{"formula": "LiMgPtSb", "sg": "F4̄3m, #216", "xc": "r²SCAN", "G [GPa]": 34.2, "Young's modulus [GPa]": 91.5, "Poisson ratio": 0.34, "D_calc [g cm⁻³]": 8.50, "bulk modulus [GPa]": 94.3, "universal anisotropy index A^U": 3.1}
{"formula": "ZrPdIn₂", "sg": "P4/mmm, #123", "xc": "r²SCAN", "remark": "metallic, and in good metals electrons carry most of the heat", "electronic part of the thermal conductivity at 300 K derived from the electrical resistivity via the W–F law [W/(m·K)]": 51, "K/G": 2.36, "longitudinal wave velocity [km s⁻¹]": 4.47, "speed of sound (transverse waves) [km s⁻¹]": 2.32, "average elastic wave velocity vm [km s⁻¹]": 2.60, "Debye characteristic temperature [K]": 287, "κ_min [W/(m·K)]": 0.70}
{"formula": "Li3Mg5PbSb3", "sg": "R3m", "xc": "r2SCAN+rVV10", "heat of formation [eV atom⁻¹]": -0.54}
{"formula": "Y₄MgZn₃", "sg": "Pmmm, #47", "xc": "r²SCAN", "electronic density of states at the Fermi level N(EF) [per eV per atom]": 0.96}
{"formula": "Fe2TiO4", "sg": "P21", "xc": "r2SCAN+U shifted to the HSE06 gap", "index of refraction at 32° to the a-axis for a wavelength of 589 nm": 2.44, "RI at 589 nm (along b)": 2.46, "n (λ = 589 nm, E at 26° to c)": 2.51}
{"formula": "MgCoRuP2", "sg": "I-4m2", "xc": "r²SCAN", "resistivity–mean free path product along the worst axis [×10⁻¹⁶ Ω m²]": 19.3}
{"formula": "BaAu₃Sn₄", "sg": "P4/mmm, #123", "xc": "r²SCAN", "G [GPa]": 18.9, "Young's modulus [GPa]": 51.9, "Poisson ratio": 0.37, "D_calc [g cm⁻³]": 9.68, "bulk modulus [GPa]": 69.2, "universal anisotropy index A^U": 0.77}
{"formula": "KNaIrF₆", "sg": "P312, #149", "xc": "r²SCAN", "VB effective density of states at 300 K [cm^-3]": 1.8e+21, "separation of the two highest valence bands in the VBM spin channel [eV]": 0.00, "depth of the opposite-spin valence-band top below the VBM [eV]": 0.29}
{"formula": "Li₅TcO₅", "sg": "C2/m, #12", "xc": "HSE06", "calculated bandgap energy [eV]": 1.58}
{"formula": "RbMnGaF₆", "sg": "P312, #149", "xc": "r2SCAN+U", "electric field gradient (EFG) Vzz at rubidium nuclei [×10²¹ V/m²]": -4.00, "electric field gradient asymmetry η at the rubidium nucleus": 0.00, "size of the Rb NMR quadrupolar coupling CQ [MHz]": 12.9, "highest nuclear quadrupole resonance frequency of rubidium [MHz]": 6.46, "electric field gradient (EFG) Vzz at manganese nuclei [×10²¹ V/m²]": 2.67, "electric field gradient asymmetry η at the manganese nucleus": 0.00}
{"formula": "AcMnGeO5", "sg": "C2/c", "xc": "r2SCAN+U shifted to the HSE06 gap", "n (λ = 589 nm, E nearly ⊥ bc)": 1.88, "RI at 589 nm (along b)": 1.99, "n (λ = 589 nm, E at 6° to c)": 2.09}
{"formula": "CaScMg₂", "sg": "P4/mmm, #123", "xc": "r²SCAN", "Fermi-level DOS projected onto Ca 3d orbitals (per eV per Ca atom)": 0.75, "Fermi-level DOS projected onto Sc 3d orbitals (per eV per Sc atom)": 1.14}
{"formula": "RbKCdBr₄", "sg": "P2₁/m, #11", "xc": "r2SCAN+rVV10", "nearest-neighbour Cd–Br distance [angstrom]": 2.58, "nearest-neighbour K–Br distance [angstrom]": 3.29, "nearest-neighbour Rb–Br distance [angstrom]": 3.36}
{"formula": "Mg₈In₂Bi", "sg": "C2/m, #12", "xc": "r²SCAN", "nearest-neighbour Mg–In distance [angstrom]": 3.09, "nearest-neighbour Mg–Bi distance [angstrom]": 3.21}
{"formula": "SrTcCl₆", "sg": "R3̄, #148", "xc": "r2SCAN+rVV10", "maximum sphere-projected spin moment [μB]": 2.05}
{"formula": "GdPtGe", "sg": "Pnma, #62", "case": "Gd-155 Moessbauer spectrometry", "xc": "r²SCAN", "δ(Gd) relative to the SmPd₃ source [mm/s]": 0.47, "nuclear quadrupole coupling constant of gadolinium [mm/s]": 0.72, "electric field gradient (EFG) Vzz at gadolinium nuclei [×10²¹ V/m²]": 1.64, "electric field gradient asymmetry η at the gadolinium nucleus": 0.55}
{"formula": "(C₆H₈N₄)I₂", "sg": "C2/m, #12", "xc": "r2SCAN+rVV10", "electron effective mass in a direction tilted 3 degrees from the c axis [m_0]": 1.6, "electron m* (∥ b) [m_0]": 1.9, "me* at 3° from the (100) plane normal [m_0]": 9.2}
{"formula": "Ga2AsS4", "sg": "P4/nnc", "xc": "r²SCAN", "Bader partial charge averaged over Ga sites [e]": 1.31, "Bader partial charge averaged over As sites [e]": 0.68, "Bader partial charge averaged over S sites [e]": -0.83}
{"formula": "Y2Fe5Ni3B2", "sg": "P6mm", "xc": "r²SCAN", "total magnetic moment per atom [μ_B/atom]": 0.00}
{"formula": "Ba2ZnS3", "sg": "Pnma", "xc": "r2SCAN+rVV10 shifted to the HSE06 gap", "real part of the refractive index for E ∥ a at 589 nm": 2.32, "RI at 589 nm (along b)": 2.36, "c-axis refractive index at 589 nm": 2.33}
{"formula": "SrAg2TiF8", "sg": "P2/m", "xc": "r²SCAN", "G [GPa]": 16.9, "Young's modulus [GPa]": 44.7, "Poisson ratio": 0.33, "D_calc [g cm⁻³]": 4.68, "bulk modulus [GPa]": 37.0, "universal anisotropy index A^U": 1.2}
{"formula": "C₆H₁₂N₂O₃", "sg": "P1̄, #2", "xc": "r2SCAN+rVV10", "electron effective mass m* [m_0]": 5.50}
{"formula": "LaMnO₃", "sg": "C2/c, #15", "xc": "r2SCAN+U", "nearest-neighbour Mn–O distance [angstrom]": 1.96, "nearest-neighbour La–O distance [angstrom]": 2.40}
{"formula": "SrAl7", "sg": "Fm-3m", "xc": "r²SCAN", "unscreened intraband plasma energy [eV]": 7.14, "lowest plasmon frequency [eV]": 14.24, "−ε′/ε″ (633 nm)": 1.0, "solar absorptance at zero transmittance [%]": 19, "visible light transmittance of a 10 nm film [%]": 10, "mean ε2 over 800–2500 nm (interband only, no Drude term)": 62}